DFT results

Q: What does r2SCAN+D3(BJ) give for BiS₂ (C2/m, No. 12) (uniaxially strained by +0.8% along [001])?
A: The lattice constant a is 15.83 Å, the lattice constant b is 4.013 Å, the lattice constant c is 11.50 Å, the density is 6.269 g/cm³, the mean distance to the nearest neighbour is 2.431 Å and the shortest distance from Bi to its first shell of neighbours is 2.612 Å.